Simulation summary

At the PBE0-D4//rev-vdW-DF2 level, gaseous Al2(C17H32N3)2(OMe)2(Me)2 in the saturated vapor over solid Al2(C17H32N3)2(OMe)2(Me)2 (C17H32N3 has SMILES CCN(CC)C(=NC1CCCCC1)[N-]C1CCCCC1) (molecular solid, C2/c, 2 f.u. per primitive cell) (remark: the same calculation in rev-vdW-DF2 missed its lab check on differences between like compounds; melting and decomposition are ignored; this method overstates metal-organics' vapor pressures, on average over tenfold) shows a mole fraction (at the temperature where the vapor pressure is 1 Torr) of 0.30.
According to r2SCAN+rVV10//rev-vdW-DF2, gaseous Zr2(C6H15NSi)2(NMe2)4 in the saturated vapor over solid Zr2(C6H15NSi)2(NMe2)4 (C6H15NSi has SMILES CC[Si]([N-2])(CC)CC) (molecular solid, P21/c, 2 f.u. per primitive cell, assumed isostructural with the titanium analogue) (remark: the same calculation in rev-vdW-DF2 missed its lab check on differences between like compounds; melting and decomposition are ignored) has a mole fraction (at the temperature where the vapor pressure is 1 Torr) of 1.